Relaxed structures from a DFT study of In on Ge's site at the 30° Shockley partial in Ge (Fd-3m)

They can include metastable forms and reference structures, such as a clean host or a free molecule. Learned potentials proposed many of the starting structures, and made any amorphous part.

The defect in the dipole's cell (Ge575In, charge +1), relaxed in r2SCAN:
576
Lattice="21.4749 -19.7064 0.976 20.3655 19.7064 -0.8394 0 0 16.0607" pbc="T T T"
Ge 12.513 9.421 -0.336
Ge 28.77 10.257 -0.284
Ge 17.223 6.143 -0.164
Ge 26.496 6.96 -0.191
Ge 19.524 9.417 -0.154
Ge 26.47 9.413 -0.202
Ge 14.854 10.226 -0.214
Ge 21.843 10.232 -0.151
Ge 14.882 12.694 -0.188
Ge 24.166 13.514 -0.151
Ge 21.943 2.86 -0.052
Ge 17.278 3.683 -0.094
Ge 24.247 3.682 -0.079
Ge 24.189 6.139 -0.138
Ge 19.544 6.956 -0.137
Ge 21.851 12.694 -0.121
Ge 17.219 13.513 -0.128
Ge 24.206 15.973 -0.081
Ge 17.286 15.976 -0.046
Ge 19.624 16.806 -0.026
Ge 19.745 -0.416 0.088
Ge 15.197 0.404 0.074
Ge 22.045 0.402 0.065
Ge 12.933 -0.428 0.153
Ge 12.969 -2.899 0.287
Ge 26.885 -2.869 0.273
Ge 29.324 -6.957 0.43
Ge 10.746 -6.301 0.458
Ge 31.66 -6.101 0.534
Ge 10.739 -3.893 0.456
Ge 31.651 -3.609 0.468
Ge 8.407 -7.018 0.579
Ge 6.141 -2.89 0.695
Ge 34.027 -2.84 0.871
Ge 6.208 -0.405 0.87
Ge 3.952 0.432 0.971
Ge 41.32 -0.429 1.115
Ge 39.041 0.415 1.182
Ge 4.234 2.889 1.204
Ge 34.26 -0.387 1.325
Ge 6.602 3.69 1.28
Ge 6.649 6.156 1.371
Ge 34.565 3.761 1.492
Ge 34.584 6.203 1.541
Ge 8.997 6.939 1.583
Ge 11.347 10.265 1.644
Ge 32.253 3.011 1.717
Ge 13.71 6.136 1.747
Ge 29.946 7.04 1.69
Ge 29.934 9.473 1.705
Ge 9.601 -0.651 1.788
Ge 11.434 2.812 1.753
Ge 13.754 3.67 1.832
Ge 27.663 6.158 1.811
Ge 16.04 6.953 1.828
Ge 16.029 9.417 1.807
Ge 25.311 10.228 1.815
Ge 25.311 12.68 1.839
Ge 18.456 2.862 1.938
Ge 25.415 2.867 1.933
Ge 20.77 3.678 1.943
Ge 27.711 3.7 1.865
Ge 20.711 6.137 1.881
Ge 23.025 6.954 1.87
Ge 23 9.41 1.854
Ge 18.357 10.233 1.851
Ge 18.375 12.696 1.883
Ge 20.7 13.516 1.896
Ge 30.081 -0.396 2.028
Ge 25.526 0.408 2.04
Ge 20.758 15.976 1.975
Ge 23.078 16.807 1.951
Ge 16.283 -0.419 2.135
Ge 23.233 -0.418 2.075
Ge 11.748 0.385 2.133
Ge 18.584 0.406 2.093
Ge 18.77 -16.817 2.199
Ge 21.089 -15.985 2.173
Ge 21.066 -3.691 2.214
Ge 16.421 -2.876 2.228
Ge 23.379 -2.874 2.22
Ge 21.143 -13.525 2.254
Ge 16.525 -12.69 2.309
Ge 23.467 -12.708 2.268
Ge 16.526 -10.238 2.337
Ge 23.484 -10.245 2.302
Ge 18.837 -9.422 2.298
Ge 25.812 -9.433 2.349
Ge 18.813 -6.965 2.284
Ge 25.8 -6.968 2.328
Ge 14.172 -6.163 2.349
Ge 21.126 -6.149 2.274
Ge 14.127 -3.708 2.293
Ge 28.083 -3.682 2.325
Ge 32.235 0.648 2.344
Ge 28.128 -6.148 2.41
Ge 9.581 -3.007 2.43
Ge 30.404 -2.823 2.406
Ge 30.493 -10.282 2.514
Ge 11.895 -9.456 2.46
Ge 11.88 -7.017 2.48
Ge 32.841 -6.956 2.575
Ge 7.252 -6.212 2.605
Ge 7.275 -3.774 2.649
Ge 35.19 -6.169 2.779
Ge 7.582 0.38 2.796
Ge 35.233 -3.699 2.862
Ge 37.605 -2.898 2.939
Ge 2.847 -0.427 2.974
Ge 0.567 0.417 3.039
Ge 37.897 -0.439 3.165
Ge 35.633 0.395 3.257
Ge 7.802 2.826 3.27
Ge 35.697 2.881 3.45
Ge 10.176 6.081 3.626
Ge 33.43 7.008 3.57
Ge 10.172 3.585 3.686
Ge 31.102 3.886 3.698
Ge 31.089 6.295 3.695
Ge 12.511 6.936 3.727
Ge 12.514 9.42 3.681
Ge 28.78 10.255 3.738
Ge 26.501 6.97 3.825
Ge 26.474 9.423 3.814
Ge 14.851 10.236 3.799
Ge 14.872 12.709 3.826
Ge 14.947 2.855 3.885
Ge 28.871 2.891 3.872
Ge 17.271 3.675 3.925
Ge 24.251 3.684 3.937
Ge 17.217 6.136 3.853
Ge 24.195 6.142 3.878
Ge 19.539 6.953 3.88
Ge 19.523 9.415 3.861
Ge 21.843 10.233 3.864
Ge 21.859 12.694 3.892
Ge 17.211 13.515 3.891
Ge 24.177 13.515 3.863
Ge 24.229 15.975 3.93
Ge 28.91 0.418 4.014
Ge 21.947 2.863 3.963
Ge 17.268 15.978 3.976
Ge 19.605 16.806 3.992
Ge 19.782 -0.414 4.094
Ge 26.64 -0.413 4.088
Ge 15.072 0.402 4.123
Ge 22.077 0.406 4.074
Ge 22.225 -16.816 4.176
Ge 17.634 -15.983 4.226
Ge 24.562 -15.985 4.195
Ge 17.592 -3.695 4.236
Ge 19.895 -2.872 4.21
Ge 12.764 -0.453 4.232
Ge 17.672 -13.524 4.299
Ge 24.624 -13.523 4.28
Ge 19.987 -12.704 4.269
Ge 26.962 -12.713 4.344
Ge 19.996 -10.243 4.302
Ge 22.315 -9.427 4.305
Ge 15.344 -6.972 4.344
Ge 22.295 -6.967 4.291
Ge 17.65 -6.152 4.293
Ge 24.617 -6.154 4.319
Ge 24.561 -3.694 4.251
Ge 12.97 -2.901 4.309
Ge 26.877 -2.863 4.293
Ge 13.067 -10.265 4.434
Ge 26.988 -10.243 4.37
Ge 15.366 -9.424 4.354
Ge 29.335 -6.948 4.444
Ge 29.327 -9.431 4.492
Ge 10.698 -6.169 4.484
Ge 31.674 -6.096 4.542
Ge 10.681 -3.706 4.489
Ge 31.685 -3.602 4.48
Ge 8.4 -7.007 4.601
Ge 6.186 -2.92 4.701
Ge 6.41 -0.455 4.817
Ge 34.077 -2.859 4.872
Ge 4.112 0.411 4.936
Ge 32.311 0.638 4.924
Ge 34.455 -0.424 5.242
Ge 41.238 -0.427 5.161
Ge 38.952 0.413 5.234
Ge 4.259 2.88 5.208
Ge 6.618 3.682 5.275
Ge 6.659 6.152 5.375
Ge 34.587 3.771 5.48
Ge 32.289 2.991 5.607
Ge 34.591 6.209 5.554
Ge 9.004 6.94 5.592
Ge 29.95 7.026 5.739
Ge 29.937 9.462 5.735
Ge 11.346 10.27 5.658
Ge 11.402 2.794 5.784
Ge 13.699 6.124 5.767
Ge 27.659 6.159 5.828
Ge 16.032 6.945 5.842
Ge 16.026 9.411 5.816
Ge 25.309 10.225 5.833
Ge 30.268 -0.364 5.942
Ge 13.736 3.652 5.853
Ge 27.707 3.704 5.877
Ge 20.712 6.139 5.895
Ge 23.025 6.954 5.883
Ge 22.998 9.41 5.869
Ge 18.355 10.229 5.864
Ge 18.378 12.692 5.893
Ge 25.305 12.676 5.862
Ge 20.703 13.514 5.906
Ge 18.461 2.863 5.952
Ge 25.413 2.868 5.953
Ge 20.773 3.681 5.958
Ge 20.763 15.976 5.98
Ge 23.087 16.809 5.954
Ge 16.318 -0.42 6.102
Ge 23.217 -0.418 6.109
Ge 18.607 0.407 6.078
Ge 25.507 0.411 6.086
Ge 18.756 -16.819 6.221
Ge 21.079 -15.985 6.194
Ge 21.066 -3.691 6.231
Ge 16.424 -2.878 6.234
Ge 23.377 -2.873 6.237
Ge 21.136 -13.524 6.272
Ge 16.531 -12.686 6.32
Ge 23.462 -12.702 6.286
Ge 23.485 -10.239 6.317
Ge 18.838 -9.42 6.315
Ge 18.812 -6.964 6.304
Ge 25.809 -6.957 6.342
Ge 21.125 -6.149 6.292
Ge 14.132 -3.713 6.313
Ge 28.106 -3.659 6.337
Ge 11.575 0.36 6.257
Ge 16.527 -10.235 6.352
Ge 11.895 -9.464 6.446
Ge 25.815 -9.424 6.365
Ge 11.884 -7.026 6.442
Ge 14.177 -6.168 6.356
Ge 28.142 -6.132 6.421
Ge 30.443 -2.802 6.408
Ge 30.495 -10.28 6.528
Ge 32.837 -6.95 6.594
Ge 7.242 -6.212 6.63
Ge 9.548 -2.995 6.58
Ge 7.252 -3.777 6.701
Ge 35.184 -6.165 6.803
Ge 35.227 -3.695 6.9
Ge 2.912 -0.423 6.925
Ge 7.395 0.418 6.922
Ge 37.588 -2.89 6.966
Ge 0.626 0.418 6.998
Ge 37.765 -0.42 7.224
Ge 9.531 -0.644 7.255
Ge 35.467 0.438 7.335
Ge 7.766 2.85 7.304
Ge 35.658 2.908 7.478
Ge 10.166 6.086 7.645
Ge 33.432 7.008 7.586
Ge 10.154 3.593 7.708
Ge 31.159 3.715 7.695
Ge 31.132 6.173 7.695
Ge 12.504 6.939 7.743
Ge 12.512 9.423 7.695
Ge 28.768 10.261 7.746
Ge 26.496 6.959 7.844
Ge 26.471 9.412 7.83
Ge 14.854 10.227 7.81
Ge 14.881 12.694 7.833
Ge 14.962 2.854 7.897
Ge 28.873 2.891 7.878
Ge 17.277 3.684 7.938
Ge 17.222 6.144 7.867
Ge 24.188 6.14 7.893
Ge 19.543 6.957 7.895
Ge 19.522 9.418 7.878
Ge 21.842 10.233 7.881
Ge 21.85 12.694 7.911
Ge 17.217 13.513 7.899
Ge 24.164 13.515 7.881
Ge 29.062 0.44 7.963
Ge 21.943 2.86 7.979
Ge 24.248 3.684 7.954
Ge 17.282 15.977 7.983
Ge 24.204 15.974 7.951
Ge 19.621 16.808 7.999
Ge 19.742 -0.416 8.118
Ge 26.755 -0.407 8.06
Ge 15.196 0.405 8.106
Ge 22.041 0.403 8.096
Ge 22.237 -16.816 8.182
Ge 17.613 -15.986 8.246
Ge 24.573 -15.987 8.198
Ge 19.889 -2.873 8.225
Ge 12.931 -0.428 8.185
Ge 17.663 -13.525 8.317
Ge 24.629 -13.525 8.287
Ge 19.981 -12.705 8.287
Ge 19.997 -10.244 8.318
Ge 22.317 -9.425 8.321
Ge 22.302 -6.964 8.305
Ge 17.64 -6.15 8.309
Ge 24.625 -6.148 8.333
Ge 17.585 -3.692 8.252
Ge 24.571 -3.687 8.262
Ge 12.969 -2.899 8.318
Ge 26.893 -2.861 8.305
Ge 26.968 -12.72 8.352
Ge 26.99 -10.248 8.383
Ge 15.361 -9.43 8.37
Ge 15.333 -6.977 8.362
Ge 13.05 -10.249 8.45
Ge 29.326 -9.432 8.506
Ge 29.331 -6.947 8.461
Ge 10.745 -6.3 8.489
Ge 10.738 -3.893 8.487
Ge 31.672 -3.595 8.506
Ge 8.406 -7.014 8.609
Ge 31.666 -6.091 8.562
Ge 6.139 -2.888 8.727
Ge 34.048 -2.837 8.901
Ge 6.206 -0.404 8.902
Ge 3.949 0.432 9.002
Ge 41.315 -0.427 9.128
Ge 39.035 0.415 9.187
Ge 4.233 2.889 9.234
Ge 34.273 -0.387 9.328
Ge 6.601 3.69 9.31
Ge 6.649 6.157 9.401
Ge 34.558 3.757 9.528
Ge 34.584 6.198 9.576
Ge 8.997 6.941 9.612
Ge 32.254 2.981 9.736
Ge 29.956 7.023 9.701
Ge 29.939 9.46 9.721
Ge 11.345 10.27 9.674
Ge 9.599 -0.651 9.822
Ge 11.433 2.812 9.784
Ge 13.71 6.137 9.777
Ge 27.67 6.148 9.838
Ge 16.026 9.421 9.836
Ge 25.312 10.227 9.846
Ge 13.753 3.671 9.863
Ge 27.727 3.69 9.905
Ge 20.712 6.137 9.912
Ge 16.038 6.956 9.858
Ge 23.026 6.953 9.902
Ge 23 9.41 9.885
Ge 18.355 10.235 9.881
Ge 18.371 12.699 9.913
Ge 25.311 12.679 9.87
Ge 20.696 13.518 9.926
Ge 30.118 -0.381 10.041
Ge 18.457 2.862 9.969
Ge 25.426 2.865 9.96
Ge 20.771 3.678 9.974
Ge 20.752 15.979 10.005
Ge 23.073 16.808 9.98
Ge 23.248 -0.417 10.092
Ge 18.584 0.406 10.124
Ge 25.548 0.406 10.053
Ge 18.763 -16.817 10.229
Ge 21.084 -15.987 10.203
Ge 21.069 -3.689 10.242
Ge 23.382 -2.873 10.247
Ge 16.284 -0.419 10.166
Ge 11.747 0.385 10.165
Ge 21.142 -13.526 10.283
Ge 16.524 -12.691 10.341
Ge 23.467 -12.708 10.297
Ge 23.485 -10.245 10.331
Ge 18.837 -9.422 10.327
Ge 18.814 -6.964 10.313
Ge 21.127 -6.148 10.302
Ge 14.127 -3.709 10.323
Ge 16.421 -2.876 10.258
Ge 32.282 0.63 10.338
Ge 16.526 -10.238 10.367
Ge 25.813 -9.431 10.378
Ge 25.803 -6.966 10.358
Ge 14.172 -6.164 10.379
Ge 28.131 -6.142 10.441
Ge 28.093 -3.675 10.356
Ge 30.413 -2.809 10.437
Ge 30.492 -10.28 10.543
Ge 11.896 -9.459 10.488
Ge 11.88 -7.02 10.509
Ge 9.58 -3.007 10.461
Ge 32.838 -6.949 10.608
Ge 7.252 -6.213 10.637
Ge 7.274 -3.774 10.68
Ge 35.193 -6.181 10.802
Ge 7.579 0.38 10.828
Ge 35.246 -3.719 10.887
Ge 37.608 -2.894 10.97
Ge 2.836 -0.425 11.002
Ge 0.551 0.416 11.065
Ge 37.916 -0.435 11.176
Ge 35.655 0.383 11.271
Ge 7.801 2.827 11.301
Ge 35.679 2.874 11.495
Ge 33.429 7.007 11.602
Ge 10.171 3.586 11.716
Ge 31.12 3.883 11.734
Ge 10.175 6.082 11.656
Ge 31.088 6.288 11.713
Ge 12.512 9.423 11.711
Ge 12.509 6.938 11.757
Ge 26.477 9.418 11.842
Ge 14.85 10.237 11.831
Ge 28.786 10.243 11.761
Ge 14.948 2.855 11.915
Ge 28.891 2.87 11.91
Ge 17.216 6.138 11.883
Ge 24.2 6.138 11.906
Ge 19.539 6.953 11.91
Ge 26.508 6.965 11.853
Ge 19.522 9.415 11.891
Ge 21.842 10.234 11.894
Ge 14.869 12.71 11.86
Ge 21.857 12.696 11.922
Ge 17.208 13.517 11.923
Ge 24.175 13.515 11.893
Ge 21.952 2.862 11.991
Ge 17.271 3.677 11.955
Ge 24.258 3.68 11.965
Ge 17.265 15.981 12.009
Ge 24.226 15.976 11.96
Ge 19.602 16.808 12.024
Ge 19.792 -0.413 12.121
Ge 26.65 -0.414 12.104
Ge 22.091 0.405 12.098
Ge 28.93 0.391 12.059
Ge 22.221 -16.817 12.205
Ge 24.559 -15.987 12.224
Ge 19.899 -2.871 12.238
Ge 15.073 0.401 12.154
Ge 17.617 -15.988 12.258
Ge 17.672 -13.526 12.33
Ge 24.621 -13.525 12.309
Ge 19.986 -12.706 12.299
Ge 19.995 -10.243 12.332
Ge 22.314 -9.429 12.334
Ge 22.294 -6.968 12.319
Ge 17.652 -6.15 12.322
Ge 24.616 -6.157 12.348
Ge 17.595 -3.694 12.265
Ge 24.562 -3.696 12.278
Ge 12.97 -2.902 12.339
Ge 26.878 -2.867 12.323
Ge 12.765 -0.454 12.263
Ge 26.96 -12.714 12.373
Ge 26.987 -10.244 12.4
Ge 15.368 -9.423 12.384
Ge 15.345 -6.971 12.374
Ge 13.068 -10.266 12.463
Ge 29.327 -9.431 12.521
Ge 29.335 -6.948 12.476
Ge 10.699 -6.172 12.513
Ge 10.681 -3.708 12.519
Ge 31.69 -3.581 12.522
Ge 8.403 -7.016 12.627
Ge 31.671 -6.08 12.575
Ge 6.184 -2.921 12.732
Ge 6.404 -0.455 12.848
Ge 34.116 -2.891 12.905
Ge 4.103 0.411 12.966
In 32.336 0.585 13.047
Ge 41.23 -0.425 13.195
Ge 4.256 2.879 13.238
Ge 34.612 -0.512 13.276
Ge 38.94 0.409 13.27
Ge 6.616 3.682 13.306
Ge 6.658 6.151 13.405
Ge 34.575 3.806 13.519
Ge 34.611 6.234 13.586
Ge 9.002 6.939 13.622
Ge 32.281 3.068 13.692
Ge 11.344 10.27 13.689
Ge 11.402 2.794 13.813
Ge 13.699 6.124 13.797
Ge 29.956 7.018 13.766
Ge 16.025 9.414 13.848
Ge 29.94 9.455 13.764
Ge 13.736 3.652 13.883
Ge 27.713 3.698 13.903
Ge 20.715 6.137 13.923
Ge 27.664 6.154 13.859
Ge 16.032 6.947 13.873
Ge 23.028 6.952 13.911
Ge 23 9.409 13.898
Ge 18.355 10.229 13.895
Ge 25.311 10.223 13.86
Ge 18.376 12.693 13.924
Ge 25.306 12.675 13.89
Ge 20.702 13.515 13.937
Ge 18.463 2.863 13.981
Ge 25.418 2.865 13.984
Ge 20.775 3.679 13.986
Ge 20.762 15.977 14.011
Ge 23.085 16.81 13.985
Ge 16.323 -0.42 14.131
Ge 23.226 -0.417 14.139
Ge 30.185 -0.421 14.063
Ge 18.613 0.407 14.106
Ge 25.519 0.407 14.112
Ge 18.75 -16.821 14.25
Ge 21.073 -15.989 14.224
Ge 21.133 -13.529 14.302
Ge 23.457 -12.709 14.316
Ge 23.477 -10.248 14.347
Ge 18.846 -9.412 14.345
Ge 18.816 -6.957 14.334
Ge 21.129 -6.145 14.321
Ge 14.133 -3.713 14.343
Ge 21.069 -3.688 14.261
Ge 16.426 -2.878 14.264
Ge 23.381 -2.873 14.266
Ge 11.575 0.359 14.286
Ge 16.544 -12.667 14.35
Ge 16.536 -10.22 14.383
Ge 25.805 -9.44 14.396
Ge 25.793 -6.979 14.372
Ge 14.178 -6.168 14.386
Ge 28.08 -3.705 14.367
Ge 30.391 -2.84 14.449
Ge 11.896 -9.465 14.475
Ge 11.884 -7.026 14.472
Ge 28.119 -6.164 14.453
Ge 30.493 -10.281 14.558
Ge 32.833 -6.95 14.624
Ge 9.548 -2.997 14.609
Ge 7.244 -6.218 14.658
Ge 7.252 -3.782 14.729
Ge 35.182 -6.175 14.846
Ge 35.232 -3.709 14.945
Ge 37.587 -2.889 15.004
Ge 2.905 -0.422 14.958
Ge 0.618 0.417 15.035
Ge 7.395 0.418 14.95
Ge 9.53 -0.645 15.282
Ge 37.78 -0.422 15.287
Ge 7.765 2.849 15.334
Ge 35.483 0.429 15.379
Ge 35.655 2.907 15.498
Ge 33.43 7.016 15.615
Ge 10.154 3.593 15.738
Ge 31.143 3.759 15.743
Ge 10.166 6.086 15.675
Ge 31.121 6.203 15.754
Ge 12.504 6.938 15.773
Ge 14.962 2.854 15.926
Ge 28.87 2.891 15.913
Ge 29.011 0.433 16.019
Ge 26.721 -0.413 16.121
Ge 22.235 -16.817 16.212
Ge 24.571 -15.989 16.228
Ge 17.611 -15.989 16.278
Ge 17.664 -13.525 16.347
Ge 24.627 -13.528 16.318
Ge 19.981 -12.706 16.318
Ge 19.996 -10.244 16.349
Ge 22.298 -6.966 16.336
Ge 17.641 -6.149 16.34
Ge 17.586 -3.691 16.283
Ge 24.564 -3.692 16.295
Ge 19.891 -2.872 16.256
Ge 26.967 -12.724 16.384
Ge 26.987 -10.253 16.414
Ge 15.362 -9.426 16.401
Ge 22.315 -9.428 16.352
Ge 15.334 -6.974 16.393
Ge 24.62 -6.154 16.364
Ge 13.051 -10.243 16.482
Ge 29.324 -9.439 16.538
